Simulation summary

Calculations on Bi replacing Se (next to 3 Mo) in TaMoS₂Se₂ (P3m1) (1 in 8) with r2SCAN yield an electronic density of states near the Fermi level (within about 0.4 eV) of 0.497 states/eV per atom.
With PBE, we obtain for P replacing C in Ga₂CO (P3m1) (1 in 9) (remark: doubtful: it includes the strain energy of another functional's geometry) a ΔE_sub of -1.46 eV.
With SevenNet-l3i5 (machine-learned potential), we obtain for the (100) surface of MnP (Pnma) (10.3 Å film) an E_surf of 2.27 J m⁻².
Calculations on WRuO₄ (Cmmm) with PET-OMAD-S (machine-learned potential) yield a lowest q = 0 optical phonon frequency ν_opt (minus sign if imaginary) of 59.47 cm-1.
With PBEsol, we obtain for In₃GaS₄ (Pm) an ε_∞ (isotropic average) of 10.19 and a n_avg (long-wavelength limit, mean over directions) of 3.192.
Calculations on the (001) surface of rock-salt PbSe (Fm-3m) (12.3 Å film) with r2SCAN (remark: doubtful: it includes the strain energy of another functional's geometry) yield an E_surf of 0.21 J m⁻².
With r2SCAN+D3(BJ), we obtain for the (11-20) surface of ScInN2 (R-3m) (14.8 Å film) an E_vac − E_VBM of 4.29 eV.
Calculations on TaW₂MoSe₈ (P3m1) with PBEsol (remark: doubtful: it includes the strain energy of another functional's geometry) yield an enthalpy of formation of -0.67 eV/atom.